DFT results

When AlMoCl6 in P-1 is calculated with r²SCAN+rVV10, the density is 3.10 g/cm³ and the cohesive energy is 3.76 eV/atom. When Cs3MnBr5 in I4/mcm is calculated with r²SCAN+U+rVV10 (remark: the magnetic order is undecided), the largest atomic moment is 4.40 μB, the magnetisation is 0.17 T and the lead of parallel spins over the best other order is 0.0 meV per magnetic atom.